Simulation summary

Nb2MoRu in P4/mmm, neutral Mo vacancy, 32-atom cell
functional: r2SCAN meta-GGA
mean outward NN displacement Δr around the defect: -0.043 Å
maximum host-atom displacement: 0.044 Å

ZrCuGa in F-43m
functional: DFT-LDA
DOS within ~0.2 eV of EF: 0.079 states/eV per atom

TiNiSi (10-10) surface in P-62m, thickness t = 10.5 Å
functional: HISS
electron work function: 3.52 eV

AlB₂ (11-20) surface in P6/mmm, thickness t = 6.0 Å
functional: DFT (PBEsol)
surface energy γ: 2.39 J/m²

ordered In₀.₅Al₀.₅As₀.₅Sb₀.₅ in Pmmn, neutral In-on-As antisite, simulation box of 32 atoms
functional: DFT (PBEsol)
DOS within ~0.4 eV of EF: 0.383 states/eV per atom

SrIrIn₆ in Pmma, neutral vacant Ir site, simulation box of 32 atoms
functional: r2SCAN+SOC
DOS within ~0.4 eV of EF: 0.352 states/eV per atom

Nb₅Si₃ in Fmmm, substitutional Pt on the Nb site (11-fold site), sublattice concentration 1/20
functional: r2SCAN+SOC
DOS within ~0.4 eV of EF: 0.402 states/eV per atom

Mg₅GaSn in P4/mmm, substitutional Cd on the Ga site, sublattice concentration 1/8
functional: SG4
ΔE_sub: 0.39 eV

Pb₄SnSe₂Te₃ (010) surface in Imm2, thickness t = 12.6 Å
functional: HSE06 hybrid DFT
ionization energy: 4.62 eV

NbMoGe₄ in C2/m
functional: r2SCAN meta-GGA
DOS within ~0.2 eV of EF: 0.294 states/eV per atom

ordered In₀.₂₅Al₀.₇₅P₀.₅Sb₀.₅ (11-20) surface in P3m1, thickness t = 4.2 Å
functional: HSE06 hybrid DFT
calculated band gap Eg: 2.39 eV

Ru4Ir4Ni in I4/mmm, (100) surface, 8.0 Å film
functional: r2SCAN meta-GGA
DOS within ~0.2 eV of EF: 1.258 states/eV per atom